Computed values

At the r2SCAN+rVV10 level, the oxygen monovacancy in the near-interface region of nitrogen-incorporated SiO₂ on the 4H-SiC polar faces (2.1 Å into the amorphous SiO2 from interface 1, the Si face, (0001), of 4H-SiC against nitrided SiO2, total charge 0, reaction: Si-Si + HF → Si-F + H-Si) (remark: one path at one site in one model; an end point may not be fully relaxed; not checked against measurements) shows a forward barrier of 0.81 eV, a reverse barrier of 3.28 eV and a reaction energy (final less initial state) of -2.47 eV.